Calculated properties

| Compound | Symmetry | System | expt. | Method | Remark | Result |
|---|---|---|---|---|---|---|
| Hf3ZrO8 | P-42m | - | - | PBE | doubtful | directionally averaged hole effective mass (harmonic mean) 1.300 m_e |
| Hf2WSiO8 | R3m | - | - | PBEsol | - | volume 25.5 Å3/atom |
| Cu2Sb2Se5 | - | sheet | - | LDA | - | WF 5.25 eV |
| NaCl-type scandium monosulfide | - | +1.5% biaxial strain parallel to (110), zero out-of-plane strain | - | PET-OMAD-S (machine-learned potential) | without LO-TO splitting | ω_max(Γ) 320 1/cm |
| ZrSi5C2Ge4 | Pm | - | - | LAK | doubtful: it includes the strain energy of another functional's geometry | ΔHf 0.24 eV atom⁻¹ |
| TiSi7C8 | P3m1 | - | - | GFN1-xTB (tight binding) | - | calculated direct band gap 0.750 eV |
| ZrPtS4 | - | sheet | - | PBEsol | - | calculated direct band gap 0.980 eV |
| hexagonal boron nitride | - | -1.5% (0001) biaxial strain | - | rev-vdW-DF2 | - | lowest zone-center optical phonon frequency (negative if imaginary) 34.63 1/cm |
| Hf6O | P-31m | - | - | PBEsol | - | volume 18.8 Å3/atom |
| arsenic(III) telluride | C2/m | uniaxial strain ε = +0.8% along [100] | unstrained As2Te3 (C2/m): hole mass 0.5 m_e | PBE+D3(BJ) | doubtful: the gap is so narrow that the bands may be inverted | directionally averaged hole effective mass (harmonic mean) 0.116 m_e |
| InGa2P2As | P3m1 | at 2 GPa | - | PET-MAD-S 1.6 (machine-learned potential) | without LO-TO splitting | ω_max(Γ) 367 1/cm |
| pyrite-type zinc diselenide | - | - | a = 6.29 Å (pyrite, synthesized under high pressure) | PBEsol | - | ρ 6.091 g/cm³; mean nearest-neighbour distance 2.461 angstrom; cell parameter a 6.245 angstrom; mean bond length between the Zn site and its 6 nearest neighbours 2.622 angstrom |